DFT results

According to HSE06 on r2SCAN geometries, an O atom (bonded to 1 Ga and 2 Zn; 3.71 Å from the defect) at interstitial H (charge +1; as a hydroxyl; nearest metals Ga at 2.5 Å, In at 2.6 Å, Zn at 2.7 Å, Ga at 2.9 Å and Ga at 3.3 Å) in amorphous In-Ga-Zn-O (In:Ga:Zn = 1:3:2) (remark: such values missed their lab check; a learned potential made the glass) has a ¹⁷O NMR quadrupolar coupling parameter C_Q of 5.26 MHz.
According to r2SCAN meta-GGA, a Zn atom (bonded to 4 O; 3.35 Å from the defect) (the higher in shift of 2 such) at an O vacancy (charge +2; the missing O was bonded to 1 In and 3 Zn; nearest metals Zn at 1.7 Å, In at 2.0 Å, Zn at 2.6 Å, Zn at 3.1 Å and Zn at 3.2 Å) in amorphous In-Zn oxide (In:Zn = 1:3) (remark: not checked against measurements; a learned potential made the glass; without the cell's charged background, about 0.2 eV higher per unit of positive charge; with the core hole its sign may differ) has an initial-state Zn 1s core-level shift (CLS) from the mean Zn binding energy in the defect-free film of 0.17 eV and a Zn 1s binding energy shift in the initial-state approximation, relative to the same atom without the defect of 0.11 eV.
According to ωB97M-V//ωB97X-D3(BJ), RuI2⁻(g) → RuI⁻(g) + I(g) (remark: not checked against measurements) has an energy change on dissociation at 0 K of 4.16 eV.
According to LC-ωPBE-D3(BJ)/SMD//B3LYP-D4, the aqueous cleavage of the Si-O bond of Si(OH)2F-OSi(OH)3 (a cluster model of SiO2) by HCl (3 further explicit waters, etchant at 1 mol/L, its parts already together, associative path) (remark: this method missed its lab check; in ωB97M-V/SMD it lies below a neighboring minimum, so is no barrier from that side) has a G(TS1) − G(separated reactants) for Si–Cl bond formation with H transfer at 25 °C of 72.6 kJ mol⁻¹.
At the rev-vdW-DF2 level, the reaction HBr* → Br* + H* on Si-terminated tetragonal MoSi2(112) (remark: this method missed its lab check) shows an ETS − EIS, with the adsorbed reactant as initial state of 0.05 eV and an apparent activation energy relative to the gas-phase reactant of -0.26 eV.
According to r2SCAN+rVV10, initially bare Si0.5Ge0.5(100), with buckled dimers (p(2×2)), after adsorbing 0.8 HCl per nm² (1.23 nm² cell) (remark: one random arrangement of the alloy; this method missed its lab check on level shifts) has an Ev of the slab's upper half relative to E_vac of -5.34 eV and a conduction band edge of the slab's upper half on the absolute (vacuum) scale of -4.83 eV.
At the optB86b-vdW on r2SCAN geometries level, interstitial Co in TiC (space group Fm-3m) (remark: not checked against measurements) shows an impurity formation energy of Co with μ_Co = E_bulk(Co) of 5.58 eV.
At the HSE06 (relaxed in HSE06) level, the N_O defect in a-Ga-Zn-O (Ga/Zn = 5/1) (O site, first coordination shell in the undefected structure: 3 Ga at 1.85, 1.85, 1.89 Å) (remark: a learned potential made the glass; not checked against measurements, and a related check on crystals missed; the RPA puts such levels lower in energy; one site in one model) shows a (+/-) CTL below the CBM of 1.26 eV.
According to r2SCAN+rVV10 with PBEsol's Born charges and ε∞, the 4-formula-unit SrTiO3 perovskite supercell with 1 Hf substituted for Ti ((111) film at +2% biaxial strain, space group P1, pseudocubic axes a ≤ b ≤ c, single domain at 0 K and fixed strain) (remark: this method missed its lab check; for one orientation of the dopants; the cell is polar, so this may be a frozen ferroelectric's response; omits the quantum motion that keeps real SrTiO3 non-polar) has an orientationally averaged static dielectric constant of 61.2, a zero-frequency dielectric constant for E ⊥ film plane of 64.2, a static relative permittivity along the a axis of 69.1, a b-axis static dielectric constant of 70.0 and a total (ionic + electronic) dielectric constant in the c direction of 44.6.
At the HSE06 on r2SCAN geometries level, an H atom (of a hydroxyl; nearest O at 1.001 and 1.58 Å; its O has Ga at 1.97 Å (which has 5 O), Ga at 2.14 Å (5 O), Ga at 2.16 Å (4 O)) at interstitial H (charge -1; as a hydroxyl; nearest metals Ga at 2.6 Å, Ga at 2.6 Å, Ga at 2.8 Å, Ga at 2.8 Å and Ga at 2.9 Å) in glassy Ga2O3 (remark: such values missed their lab check, which had only other elements; a learned potential made the glass; metals trap two of the electrons, and in HSE06 such forms are almost never as stable as charge +1) shows a nuclear quadrupole coupling constant C_Q of ²H of 0.186 MHz and a quadrupolar asymmetry parameter ηQ of 0.07.
In the lab, TaSi2 (P6222) shows a work function of 4.71 eV (298 K). At the rev-vdW-DF2 level, the (10-10) surface of TaSi2 (space group P6422) (outer planes as cut: Si2/Si/Ta2/Si at depths of 0.0/0.7/1.4/2.2 Å) (remark: not checked against measurements) shows a work function Φ of 4.62 eV.
At the DD-RSH-CAM level, Cr_{i} in 2H-WS2 (space group P63/mmc) (remark: a lower state may be missing; a less sure level; less sure for a partly filled d or f shell; this method missed its lab check) shows a (2+/+) CTL above the VBM of 0.33 eV and a (2+/+) CTL below the CBM of 1.29 eV.
At the optB88-vdW//rev-vdW-DF2 level, Al(CH3)3 adsorbed on Al-terminated θ-CuAl2(001) precovered with 2.2 acac per nm² (1.83 nm² cell, acac: acetylacetonate) (remark: the same calculation in rev-vdW-DF2 missed its lab check on clean surfaces; the layer has a lower arrangement that the search missed) shows an E_ads (negative if bound) of -0.63 eV.
At the LDA on r2SCAN+rVV10 geometries level, a shorted capacitor of wurtzite Zn0.67Mg0.33O (0001) between N-ended NbN(111) electrodes (8 cation planes thick, ordered alloy with zigzag chains of the rarer cation, rock-salt NbN strained to fit the film, abrupt single-domain model) (remark: not checked against measurements; an electrode reconstructed; a band edge is near the Fermi level in r2SCAN+rVV10, so carriers may spill into the film) shows an out-of-plane internal field E_int in the film (positive if parallel to the polarization) of 0.9 MV/cm.
According to harmonic transition-state theory on optB88-vdW//rev-vdW-DF2, the reaction SiHI* → SiH* + I* on Si-terminated PtSi(011) (axes b < a < c) (remark: the same calculation in rev-vdW-DF2 missed its lab check on barriers) has a log10 k_fwd (s⁻¹) at 200 °C of 10.3, a log10 k_fwd (s⁻¹) at 300 °C of 10.7, a log10 k_fwd (s⁻¹) at 400 °C of 11.0 and a log10(k_rev/s⁻¹) at 300 °C, per site at unit coverages of 7.5.
According to ωB97M-V//PBE0-D3(BJ), the gas-phase reaction GeCl3(O2CH) → GeHCl3 + CO2 (remark: not checked against measurements) has an enthalpy of activation at 298 K (one step) of 207.1 kJ mol⁻¹, a Gibbs free energy of activation at 298 K and 1 bar (one step) of 208 kJ mol⁻¹, a Gibbs free energy of activation at 500 K and 1 bar (one step) of 209 kJ mol⁻¹ and a Gibbs free energy of activation at 700 K and 1 bar (one step) of 211 kJ mol⁻¹.
At the LAK on r2SCAN geometries level, an O atom (bonded to 1 Ga and 2 Zn; 1.72 Å from the defect) at interstitial H (charge -1; as a hydroxyl; nearest metals Ga at 2.6 Å, Zn at 2.6 Å, Ga at 2.7 Å, Zn at 2.7 Å and In at 3.0 Å) in melt-quenched amorphous InGaZnO4 (quench rate 270 K/ps) (remark: such values missed their lab check; a learned potential made the glass; it may ionize in a larger cell; metals trap two of the electrons, and in HSE06 such forms are almost never as stable as charge +1; includes a lasting rearrangement of the glass) shows a ¹⁷O NMR quadrupolar coupling parameter C_Q of 4.49 MHz.
According to optB88-vdW//rev-vdW-DF2, the reaction IrCp(CO)2* + O* → IrCp(CO)* + CO2* on Ir(211) (remark: this method puts whole depositions too far uphill; a pose with a barely broken bond is lower) has a reaction energy relative to isolated adsorbed species, without coadsorbate interactions of 0.58 eV.
According to rev-vdW-DF2//r2SCAN+rVV10, adsorbed H2 on unpassivated Ge(100) with a p(2×2) buckled-dimer reconstruction (molecular adsorbate, areal density 0.78 nm⁻²) (remark: the same calculation in r2SCAN+rVV10 missed its lab check) has an adsorption energy E_ads (negative = exothermic) of -0.06 eV.
According to r2SCAN+rVV10//rev-vdW-DF2, N(CH3)3* → CH3N(CH2)CH3* + H* on Co(0001) (remark: not checked against measurements) has a reaction energy relative to isolated adsorbed species, without coadsorbate interactions of -0.14 eV.
At the unimolecular rate theory on CCSD(T)//PBE0-D3(BJ) level, gaseous iPr-dad (10 Pa in 100 Pa of N2, iPr-dad: 1,4-diisopropyl-1,4-diazabutadiene) (remark: the same calculation in ωB97M-V missed its lab check on main-group rates; faster routes may be missing) shows a log10 of an upper bound on the total one-step unimolecular decomposition rate in s⁻¹ at 100 °C of -22.2, a log10 of an upper bound on the total one-step unimolecular decomposition rate in s⁻¹ at 200 °C of -13.3, a log10 of an upper bound on the total one-step unimolecular decomposition rate in s⁻¹ at 300 °C of -7.4, a log10 of an upper bound on the total one-step unimolecular decomposition rate in s⁻¹ at 400 °C of -3.3 and a T at which k_uni,max = 0.01 s⁻¹ (upper bound, all one-step unimolecular decomposition channels) of 440 °C.
At the r2SCAN+rVV10 level, a shorted capacitor of polar (Pca21) Hf0.5Zr0.5O2 (001) between Si-ended CoSi2(001) electrodes (16 cation planes thick, ordered alloy, fluorite-type CoSi2 strained to fit the film, abrupt single-domain model, polarization counted from cubic fluorite, at the interface that the polarization points toward) (remark: not checked against measurements; the electrode is strained by up to 5.1%) shows an areal density of O(film)–Si(electrode) contacts of 7.6 per nm², a smallest interatomic separation between film-side O and electrode-side Si of 1.73 Å, a mean interfacial bond length between film O and electrode Si of 1.73 Å, an areal density of Hf(film)–Si(electrode) contacts of 15.1 per nm², a smallest interatomic separation between film-side Hf and electrode-side Si of 2.82 Å and a mean interfacial bond length between film Hf and electrode Si of 2.96 Å.
At the r2SCAN+rVV10 level, monoclinic (P21/c) ZrO2 with Te on 12.5% of the cation sites (stress-free, one quasi-random Zr28Te4O64 cell) shows an average clamped static dielectric constant of 23.8, a smallest principal value of εr^S (static) of 19.3, an ε2^S (static, ε1^S ≤ ε2^S ≤ ε3^S, principal values) of 24.5 and a largest eigenvalue of the static dielectric tensor at fixed strain of 27.5.
According to r2SCAN+rVV10, trimethylaluminium adsorbed on a full inhibitor layer of bis(dimethylamino)dimethylsilane (bound by SiMe2(NMe2)2 → SiC6H17N2* + ½ H2; 1.9 per nm²) on clean Ru(0001) surface (surface cell area 1.57 nm²) has a minimum interatomic distance between Al of the adsorbed molecule and N of the inhibitor layer of 2.08 Å, a z-position of the precursor Al relative to the top heavy atom of the undisturbed layer of 1.1 Å and a Q_Bader(adsorbate) of -0.01 e.
At the transition-state theory on r2SCAN+rVV10 level, the reaction RuO4 → RuO4* (in which the surface's Si-N bond parts) at a full inhibitor layer of hexafluoroacetylacetone (enol) (bound by Hhfac + NH2* → C5HO2F6* + NH3; 1.7 per nm²) on a-Si3N4 surface bearing 4.3 NH2 groups and 4.3 NH groups per nm² (1.16 nm² surface unit cell, gas-phase pressure of 10 Pa) (remark: not checked against measurements; a structure isn't fully relaxed; from a constrained structure, not a true saddle; its edge-sharing tetrahedra may be unusually reactive; one patch of a glass that a learned potential made; the final products' energy is unknown; the slab has a lower form; with estimated vibrations) shows a log10 of the site-normalized net reaction rate in s⁻¹ at 150 °C, with competing channels neglected of -29.0, a log10 of the site-normalized net reaction rate in s⁻¹ at 250 °C, with competing channels neglected of -23.3 and a log10 of the site-normalized net reaction rate in s⁻¹ at 350 °C, with competing channels neglected of -19.4.
At the B3LYP-D4/C-PCM with no outer waters level, [Sn(NO3)(OH)3(H2O)2](aq) (octahedral, singlet, ligand bound by 1 O; ligand, in any protonation state: nitrate) shows a r(Sn–O_lig) of 2.203 Å, a d_min(Sn–OH) of 1.997 Å, a longest Sn–O(hydroxide) bond length of 2.011 Å, a d_min(Sn–OH2) of 2.233 Å and a maximum Sn–O distance to coordinated water of 2.260 Å.
According to rev-vdW-DF2, adsorbed NH on the Si/Ti-terminated (0001) surface of Ti5Si3 (supercell area of 1.44 nm²) (remark: the program warned about an electronic state) has an electron work function at a surface coverage of 0.7 nm⁻² of 4.32 eV and an electron work function at a surface coverage of 2.8 nm⁻² of 3.69 eV.
According to HSE06 ΔSCF on r2SCAN+rVV10 geometries, a Sn atom (in C6H18N3Sn; bonded to 3 N) of reacted Sn(NMe2)4 (split into C6H18N3Sn (on Si) and C2H6N (on Si)) on pristine p(2×2)-reconstructed Si(100) with buckled dimers (surface coverage 0.85 nm⁻²) (remark: its lab check passed, but had no case like this; its calibration, in a metal, may not carry over; other products may be lower) has a binding energy Eb of the tin 3d5/2 level with respect to the vacuum level of the surface without adsorbates (calibrated to one measured line) of 491.56 eV.
At the r2SCAN+rVV10 level, the tetragonal P42/nmc phase of ZrO2 with 3.12% of the O sublattice left vacant without charge compensation (Zr32O62 supercell, zero stress) shows a Zr effective coordination number of 6.5, an average bond length of Zr of 2.156 Å, an O effective coordination number of 3.4 and an average bond length of O of 2.155 Å.
At the LAK ΔSCF on r2SCAN geometries level, an O atom (neighbours Ga at 1.86 Å (which has 4 O), Zn at 2.11 Å (4 O), Zn at 2.13 Å (4 O), In at 2.19 Å (5 O); 2.4 Å from the defect) at an O vacancy holding one H (charge +1; as H on metal; the missing O was bonded to 2 In, 1 Ga and 1 Zn; nearest metals In at 2.1 Å, In at 2.3 Å, Ga at 2.3 Å, Zn at 3.0 Å and Zn at 3.4 Å) in amorphous In-Ga-Zn-O (In:Ga:Zn = 2:1:3) (remark: not checked against measurements; a learned potential made the glass; without the cell's charged background, about 0.2 eV higher per unit of positive charge) shows an O 1s binding energy relative to the average for oxygen in the defect-free film of 0.46 eV.
At the CCSD(T)//PBE0-D3(BJ) level, the gas-phase reaction W(CO)5(PH3) → W(CO)5 + PH3 shows a ΔH_diss(298 K) of the bond of 163.1 kJ mol⁻¹.
At the HSE06 hybrid DFT level, Al_{Hf} in ordered Hf0.5Zr0.5O2 (space group Pc) (ordered alloy, lowest-energy configuration for each charge state) (remark: not checked against measurements) shows a lowest principal value of the defect elastic dipole, q = -1, Fermi energy at the valence-band maximum (expansion positive) of -7.0 eV, an intermediate principal value of the elastic dipole tensor (positive = expansive) for charge state -1, Fermi level at the VBM of -5.4 eV and a highest elastic dipole principal value for the defect with charge -1, Fermi level at the top of the valence band (expansion positive) of 3.2 eV.